Computed values

ZrSnO<sub>4</sub> [P-3m1], P<sub>O</sub> (next to 3 Sn), substitution level 1/16 by DFT (LDA) (remark: doubtful: it includes the strain energy of another functional's geometry) → energy of substitution 5.00 eV
hcp Hf, Sc<sub>Hf</sub>, substitution level 1/36 by SCAN (remark: doubtful: it includes the strain energy of another functional's geometry) → energy of substitution -0.10 eV